a near-interface O vacancy with 2 incorporated H atoms in an amorphous Al2O3/bixbyite In2O3(001) stack (5.2 Å into the amorphous Al2O3 from interface 1) was studied in r²SCAN (remark: one site in one model; the passivant doesn't stay bonded at the defect; includes a wider rearrangement of the stack; the same calculation in HSE06 missed its lab check), where its +4/+2 ionization level above the VBM of bixbyite In2O3 equals 1.54 eV.